substitutional Sn on the Mo site in freestanding 2H-MoS₂ monolayer by r²SCAN+rVV10 (remark: such values missed their lab check) -> transition level above valence band (+1/0) 0.16 eV, transition level below conduction band (+1/0) 1.60 eV, transition level relative to the vacuum level (+1/0) -6.00 eV, transition level above valence band (0/-1) 1.02 eV, transition level below conduction band (0/-1) 0.75 eV, transition level relative to the vacuum level (0/-1) -5.14 eV
ZB InAs, Bᵢ defect by HSE06 + a hydrogenic model with r²SCAN's band mass (remark: a lower state may be missing; spin-orbit coupling matters here, and is left out; this method missed its lab check) -> transition level above valence band (+1/0) 0.43 eV, transition level below conduction band (+1/0) 0.00 eV
corundum (Al₂O₃), Rh_Al defect, μ_tot(q = 0) = 0 μB, μ_tot(q = -1) = 1 μB by DD-r²SCAN -> transition level above valence band (0/-1) 6.15 eV, transition level below conduction band (0/-1) 4.00 eV
Al dissolved interstitially in a-SiCN:H with 39% H, energetically preferred site of each cell, arithmetic mean over cells by r²SCAN+rVV10 on r²SCAN geometries (remark: not checked against measurements; the glass is a bond-switching model; inside a band) -> transition level above valence band (+3/+1) -0.28 eV
interstitial Mo inside the layer in free-standing monolayer 2H-MoTe2 by dielectric-dependent range-separated hybrid r²SCAN (remark: the defect holds the carrier little better than the perfect sheet does; such values missed their lab check) -> transition level above valence band (-1/-2) 2.00 eV, transition level below conduction band (-1/-2) -0.09 eV, transition level relative to the vacuum level (-1/-2) -3.40 eV
MgO (Fm-3m), Li on Mg's site next to a vacancy of Mg, in its lowest form at each charge by HSEsol (remark: the pair may not be bound; not checked against measurements) -> transition level above valence band (-1/-2) 1.29 eV, pressure coefficient of the transition level's height above the valence band (-1/-2) 15 meV/GPa, pressure coefficient of the transition level's depth below the conduction band (-1/-2) 48 meV/GPa
O-site N dopant in amorphous InGaZnO (In/Ga/Zn = 2/2/1), O site, original bond lengths 1.93 Å (Ga), 2.09 Å (In), 2.15 Å (Zn), 2.15 Å (In) by HSE06 (remark: a learned potential made the glass; not checked against measurements, and a related check on crystals missed; one site in one model) -> transition level above valence band (+1/-1) 1.69 eV
3C-SiC, P_C defect by DD-RSH-CAM + a hydrogenic model with r²SCAN's band mass (remark: this method missed its lab check) -> transition level above valence band (+1/0) 2.40 eV, transition level below conduction band (+1/0) 0.04 eV [lab value: SiC (4H, P63mc): defect level below the conduction band = 53 meV (for P, donor, dopant activation energy, ion-implanted), defect level below the conduction band = 53 meV, or 0.053 eV (for P, donor, hexagonal site, electrical measurements)]
vacancy of Hf beside a vacancy of S in free-standing monolayer 1T-HfS2 by r²SCAN+rVV10 + spin-orbit coupling (remark: one charge is never the lowest in HSE06 (negative U); such values missed their lab check) -> transition level above valence band (0/-1) 1.37 eV, transition level below conduction band (0/-1) 0.19 eV, transition level relative to the vacuum level (0/-1) -5.27 eV, transition level above valence band (-1/-2) 0.96 eV, transition level below conduction band (-1/-2) 0.60 eV, transition level relative to the vacuum level (-1/-2) -5.68 eV
diamond-cubic Ge, Cu_Ge defect, μ_tot(q = -2) = 1 μB, μ_tot(q = -3) = 0 μB by HSE06 -> transition level above valence band (-2/-3) 0.60 eV, transition level below conduction band (-2/-3) 0.19 eV
beta-MoSi2 (P6222), interstitial H by HSE06 + a hydrogenic model with r²SCAN's band mass (remark: an unsure finite-size correction; this method missed its lab check) -> transition level above valence band (+1/0) 0.54 eV, transition level below conduction band (+1/0) 0.00 eV
anatase TiO2 (I41/amd), interstitial Cr by HSE06 (remark: a lower state may be missing; less sure for a partly filled d or f shell; a charge may not be stable; an unsure finite-size correction; the host's gap is unsure; this method missed its lab check) -> transition level above valence band (+6/+5) 0.01 eV, transition level below conduction band (+6/+5) 3.67 eV
N replacing one S atom in an isolated Janus WSSe monolayer of 2H type by r²SCAN+rVV10 (remark: such values missed their lab check) -> transition level above valence band (+1/0) -0.10 eV, transition level below conduction band (+1/0) 1.95 eV, transition level relative to the vacuum level (+1/0) -5.77 eV, transition level above valence band (0/-1) 0.88 eV, transition level below conduction band (0/-1) 0.97 eV, transition level relative to the vacuum level (0/-1) -4.79 eV
substitutional N on the Se site in freestanding 2H-WSe₂ monolayer by rev-vdW-DF2 (remark: such values missed their lab check) -> transition level above valence band (+1/0) -0.27 eV, transition level below conduction band (+1/0) 1.87 eV, transition level relative to the vacuum level (+1/0) -5.58 eV, transition level above valence band (0/-1) 0.64 eV, transition level below conduction band (0/-1) 0.96 eV, transition level relative to the vacuum level (0/-1) -4.67 eV
zinc-blende AlAs (F-43m), vanadium (V, which isn't a vacancy) on Al's site by HSE06 (remark: less sure for a partly filled d or f shell; this method missed its lab check) -> transition level above valence band (0/-1) 1.66 eV, transition level below conduction band (0/-1) 0.43 eV
gallium aluminum nitride GaAl₇N₈ (Cm), W_Al defect, ordered alloy, Wyckoff position 4b, coordinated by 4 N at an average distance of 1.89 Å by DD-RSH-CAM (remark: spin-orbit coupling matters here, and is left out; less sure for a partly filled d or f shell) -> transition level above valence band (+3/+2) 2.01 eV, transition level below conduction band (+3/+2) 3.98 eV, transition level above valence band (+2/+1) 2.65 eV, transition level below conduction band (+2/+1) 3.34 eV, transition level above valence band (+1/0) 4.47 eV, transition level below conduction band (+1/0) 1.51 eV
alpha-Si₃N₄, Pd_Si defect, Wyckoff 6c, CN = 4 (N), d_avg = 1.74 Å by HSE06 (remark: less sure for a partly filled d or f shell; the host's gap may be too narrow) -> transition level above valence band (+1/0) 0.80 eV, transition level below conduction band (+1/0) 5.33 eV, transition level above valence band (0/-1) 1.88 eV, transition level below conduction band (0/-1) 4.25 eV, transition level above valence band (-1/-2) 3.24 eV, transition level below conduction band (-1/-2) 2.89 eV
zinc-blende GaP (F-43m), O on P's site next to interstitial H, in its lowest form at each charge by HSE06 (remark: not checked against measurements) -> transition level above valence band (+2/0) 0.63 eV, pressure coefficient of the transition level's height above the valence band (+2/0) -55 meV/GPa, pressure coefficient of the transition level's depth below the conduction band (+2/0) 35 meV/GPa
hafnium oxide HfO₂ (Pca2₁), Si_Hf-V_O complex, global-minimum configuration found for each charge state by HSE06 (remark: its two charges lie on unlike sites or axes; not checked against measurements) -> transition level above valence band (+2/+1) 4.09 eV, pressure coefficient of the transition level's height above the valence band (+2/+1) -45 meV/GPa, pressure coefficient of the transition level's depth below the conduction band (+2/+1) 54 meV/GPa
zincblende GaAs (F-43m), Pt_Ga defect, μ_tot(q = +1) = 2 μB, μ_tot(q = 0) = 3 μB by HISS (remark: the spin is unsure; this method missed its lab check) -> transition level above valence band (+1/0) 0.20 eV, transition level below conduction band (+1/0) 1.52 eV
O on an outer site of N in free-standing monolayer MoSi2N4 by rev-vdW-DF2 (remark: depends on the cell's size; such values missed their lab check) -> transition level above valence band (0/-1) 1.98 eV, transition level below conduction band (0/-1) -0.21 eV, transition level relative to the vacuum level (0/-1) -3.60 eV
monoclinic ZrO₂ (P2₁/c), Co_Zr defect, global-minimum configuration found for each charge state by DD-r²SCAN (remark: not checked against measurements) -> transition level above valence band (-1/-2) 2.47 eV, pressure coefficient of the transition level's height above the valence band (-1/-2) 28 meV/GPa, pressure coefficient of the transition level's depth below the conduction band (-1/-2) -26 meV/GPa
diamond cubic Si (Fd-3m), Sn on Si's site next to a vacancy of Si, net spin 1 μB at charge -1 and 0 μB at charge -2 by HISS (remark: it has rearranged away from the named sites; this method missed its lab check) -> transition level above valence band (-1/-2) 1.14 eV, transition level below conduction band (-1/-2) 0.27 eV
bixbyite In₂O₃, Li_In defect, 6-fold O-coordinated In site, mean distance 2.19 Å, total magnetic moment 1 μB for q = +1 and 0 μB for q = 0 by DD-r²SCAN (remark: the same atoms are lower as another defect) -> transition level above valence band (+1/0) 1.16 eV, transition level below conduction band (+1/0) 2.36 eV
O-site N dopant in amorphous InGaZnO (In/Ga/Zn = 10/1/1), 4-fold O site, pre-defect In–O distances 2.11/2.18/2.20/2.44 Å by HSE06 (remark: a learned potential made the glass; not checked against measurements, and a related check on crystals missed; one site in one model) -> transition level above valence band (+1/-1) 1.82 eV
h-BN (P6₃/mmc), Hf_B defect by r²SCAN+rVV10 with HSE06 band edges (remark: spin-orbit coupling matters here, and is left out; less sure for a partly filled d or f shell; the host's gap may be too narrow; this method missed its lab check) -> transition level above valence band (+1/0) 3.86 eV, transition level below conduction band (+1/0) 1.66 eV, transition level above valence band (0/-1) 4.68 eV, transition level below conduction band (0/-1) 0.83 eV
an adatom of Cu on free-standing monolayer InSe by rev-vdW-DF2 (remark: the same atoms are lower as another defect; such values missed their lab check) -> transition level above valence band (+1/0) 1.28 eV, transition level below conduction band (+1/0) 0.19 eV, transition level relative to the vacuum level (+1/0) -4.88 eV, transition level above valence band (0/-1) 1.44 eV, transition level below conduction band (0/-1) 0.02 eV, transition level relative to the vacuum level (0/-1) -4.72 eV
Te adsorbed on free-standing single-layer 2H-WS₂ by r²SCAN+rVV10 (remark: such values missed their lab check) -> transition level above valence band (+1/0) -0.23 eV, transition level below conduction band (+1/0) 2.20 eV, transition level relative to the vacuum level (+1/0) -6.18 eV, transition level above valence band (0/-1) 2.31 eV, transition level below conduction band (0/-1) -0.34 eV, transition level relative to the vacuum level (0/-1) -3.64 eV
interstitial Co in amorphous GeSe₂, energetically preferred site of each cell, arithmetic mean over cells by PBEsol on r²SCAN geometries (remark: not checked against measurements; a learned potential made the glass; the guest binds to a flaw of the glass in some cells; charge or spin leaves the guest in some cells; this method may prefer other sites) -> transition level above valence band (0/-1) 0.85 eV
trigonal LiNbO₃, Ruᵢ defect by r²SCAN with HSE06 band edges (remark: a lower state may be missing; less sure for a partly filled d or f shell; a charge may not be stable; the host's gap is unsure; the guest may have taken a host atom's site) -> transition level above valence band (+3/+2) 2.82 eV, transition level below conduction band (+3/+2) 2.21 eV
Cu_Ga in free-standing monolayer GaS by r²SCAN+rVV10 + spin-orbit coupling (remark: such values missed their lab check) -> transition level above valence band (0/-1) 1.44 eV, transition level below conduction band (0/-1) 1.36 eV, transition level relative to the vacuum level (0/-1) -5.05 eV, transition level above valence band (-1/-2) 2.64 eV, transition level below conduction band (-1/-2) 0.16 eV, transition level relative to the vacuum level (-1/-2) -3.85 eV
cristobalite-like GeSe₂ (I-42d), Cᵢ defect by HSE06 (remark: a lower state may be missing; the host's gap may be too narrow; this method missed its lab check) -> transition level above valence band (+2/0) 0.47 eV, transition level below conduction band (+2/0) 2.02 eV